According to DD-r2SCAN, substitutional copper on the zinc site adjacent to a vacant oxygen site (CuZn–VO) in zincite (ZnO) (N↑ − N↓ equivalent to 0 μB at q = +1 and 1 μB at q = 0) (remark: a lower electronic state was found; one charge is never the lowest (negative U); one vibration describes it poorly; such barriers missed their lab check, and real ones can be far lower) has a ΔE_b for hole capture, q = 0 (classical, from potential energy curves along the configuration coordinate) of 0.00 eV.
At the HSE06 level, substitutional nitrogen on the oxygen site adjacent to substitutional yttrium on the zirconium site (NO–YZr) in monoclinic ZrO2 [P2_1/c] (charge +3, spin 1/2, on the O site with 3 Zr at a mean 2.09 Å, about C1 symmetry, nucleus: O with 1 N at 1.34 Å and 3 Zr at 2.28 to 2.58 Å, 1.34 Å from the atom with the most spin) shows a ¹⁷O A-tensor eigenvalue of smallest magnitude of 9.60 MHz, a ¹⁷O A-tensor eigenvalue of intermediate magnitude of 12.1 MHz, a ¹⁷O HFC principal value A_ii (greatest in magnitude) of -87.2 MHz and a core spin-polarisation contribution to A_iso(¹⁷O) of 25.2 MHz.
According to G0W0@ωB97X-D3(BJ)//ωB97X-D3(BJ), gaseous WF5(OEt) (name: ethoxopentafluorotungsten) (remark: not checked against measurements) has an electron binding energy of occupied level 7, numbered downward from the highest with degenerate levels taken together of 15.3 eV, an electron binding energy of occupied level 8, numbered downward from the highest with degenerate levels taken together of 15.5 eV, an electron binding energy of occupied level 9, numbered downward from the highest with degenerate levels taken together of 15.8 eV, an electron binding energy of occupied level 10, numbered downward from the highest with degenerate levels taken together of 16.0 eV, an electron binding energy of occupied level 11, numbered downward from the highest with degenerate levels taken together of 16.4 eV and an electron binding energy of occupied level 12, numbered downward from the highest with degenerate levels taken together of 16.9 eV.
At the r2SCAN level, Rh [Fm-3m] (in compression along [110], other stresses relaxed) shows an ε_trans along [001] at ε_axial = −0.8% of 0.3 %, an ε_trans along [001] at ε_axial = −2% of 0.8 %, an ε_trans along [001] at ε_axial = −4% of 1.6 %, an ε_trans along [001] at ε_axial = −6% of 2.6 %, an ε_trans along [001] at ε_axial = −8% of 3.6 % and an ε_trans along [001] at ε_axial = −10% of 4.9 %.
At the r2SCAN-D4//ωB97X-D3(BJ) level, the gas-phase protolysis Ta(CH3O)5 + HCl → Ta(CH3O)4Cl + CH3OH (remark: the same calculation in ωB97M-V missed its lab check on activation energies; the saddle lies below the separated products) shows an activation enthalpy at 298 K relative to the separated reactants on the singlet surface of -36.9 kJ mol⁻¹.
At the r2SCAN level, an extra Mg atom in amorphous SiOₓ with x = 1.75 (mean over cells' lowest sites) (remark: not checked against measurements; the glass is a bond-switching model) shows an ε(2+/0) − E_v of 2.19 eV.
According to ωB97X-D3(BJ), the gas-phase ligand exchange NbH3Cp2 + Zn(C2H5)2 → NbH2(C2H5)Cp2 + ZnH(C2H5) has a length of the reacting Nb–H bond in the first reactant of 1.74 Å, a Mayer bond index for the Nb-H bond that reacts in the first reactant of 0.85, a Hirshfeld partial charge on the Nb atom of the first reactant of 0.41 e, a length of the zinc–carbon bond that reacts in the second reactant of 1.96 Å, a Mayer bond order in reactant 2 of the Zn–C bond involved in the reaction of 0.97 and a Hirshfeld charge on Zn in the second reactant of 0.48 e.
At the r2SCAN level, substitutional manganese on the zirconium site (MnZr) in hafnium zirconium oxide HfZrO4 [Cmmm] shows a μ_Mn in the PAW sphere at defect charge state q = -1 of 3.75 Bohr magnetons and a μ_Mn in the PAW sphere at defect charge state q = -2 of 4.51 Bohr magnetons.
At the HSE06 on r2SCAN geometries level, CdTe (F-43m) at a substitutional Li doping level of 4.5×10²⁰ cm⁻³ (Cd-site dopant fraction x = 3.12%) (periodically repeated neutral impurity, at the pure host's r2SCAN+rVV10 lattice constants, SOC not included) (remark: not checked against measurements) shows a number of free holes contributed by each dopant atom of 1 and a theoretical bandgap of the undoped material of 1.543 eV.
According to r2SCAN ΔSCF, a Ga atom (with a share of the trapped electrons; neighbours O at 1.90, 1.92 and 1.93 Å; nearest metal Ga at 2.42 Å; 1.61 Å from the defect) at an O vacancy with one H 3.6 Å away (charge -1; as H on metal; the missing O was bonded to 2 Ga and 1 Zn; the metals nearest to the vacant site are Ga at 1.5 Å, Ga at 1.6 Å, Zn at 2.1 Å, Ga at 3.2 Å and Ga at 3.2 Å) in amorphous gallium-zinc oxide (2:1 Ga:Zn) (remark: not checked against measurements; a learned potential made the glass; metals trap two of the electrons; includes a lasting rearrangement of the glass; without the cell's charged background, about 0.2 eV higher per unit of positive charge) has a Ga 2p core-level shift (CLS) from the mean Ga binding energy in the pristine film of -0.53 eV.
According to HISS, a vacant oxygen site (VO) in wurtzite BeO (net magnetization 1 μB (q = -3), 0 μB (q = -4), metastable geometry for q = -3) (remark: one charge is never the lowest (negative U); the same atoms are lower as another defect; an unsure charge correction) has a mass-weighted displacement ΔQ between charge states -3 and -4 of 2.59 amu^½ Å and a maximum atomic displacement between charge states -3 and -4 of 0.72 Å.
At the level of a mean-field microkinetic model on optB88-vdW//rev-vdW-DF2 (worse than guessing on published processes), thermal ALD of W on W(110) from WOCl4, then N2H4 (doses: 10 Pa for 2 s then 100 Pa for 10 s, with 5 s purges) (remark: this model missed its lab check; saturation is unsure, as dense layers rebuild the surface; no growth of W, with solid WCl3 favoured; that may be false, as this functional puts deposition too far uphill) shows a net GPC (W, 200 °C) of 0.00 atoms/nm².
According to r2SCAN + transition-state theory, H interstitial in amorphous In-Ga-Zn-O (In:Ga:Zn = 2:3:1) (174-atom supercell, sample 5) (remark: a learned potential made the glass; the activation energy is too high, to judge by measurements) has a defect diffusivity at 100 °C in charge state +1, as log10(D in cm²/s) of -21.7 and a defect diffusivity at 200 °C in charge state +1, as log10(D in cm²/s) of -17.4.
At the HSE06 on r2SCAN+rVV10 geometries level, wurtzite Al0.67Sc0.33N with Si on 2.08% of the cation sites and C on 2.08% of the anion sites (stress-free, one quasi-random Al31Sc16SiCN47 cell) (remark: this method missed its lab check) shows a theoretical E_gap (counting any defect levels) of 3.68 eV.
According to PBEsol ΔSCF on r2SCAN+rVV10 geometries, a Ta atom (in C8H20N2OTa; bonded to 2 N and O, and to 2 O of the surface) of the adsorbed product of the step O-Ta(NtBu)(NEt2)2* + H2O → O-Ta(NtBu)(NEt2)(OH)* + HNEt2 (earlier: Ta(NtBu)(NEt2)3 binds at O-H and loses NEt2 as HNEt2) on hydroxylated monoclinic HfO2(-111), with 2.3 terminal OH and 2.3 bridging OH per nm² (coverage 0.76 per nm²) (remark: its lab check passed, but had no case like this; its calibration, in a metal, may not carry over; the product may have lower forms; less sure for a transition metal in a compound) has a binding energy E_b of the tantalum 4f7/2 level with respect to the vacuum level of the surface without adsorbates (calibrated to one measured line) of 29.79 eV.
According to HISS, Hf on Al's site next to a vacancy of N in wurtzite AlN [P63mc] (net spin 1 μB at charge +3 and 0 μB at charge +2) (remark: the pair isn't bound at some charges; such values missed their lab check) has a vertical luminescence energy for conduction-band electron capture, initial defect charge +3 of 4.53 eV and a vertical valence-band-to-defect transition energy, initial charge +3 of 2.09 eV.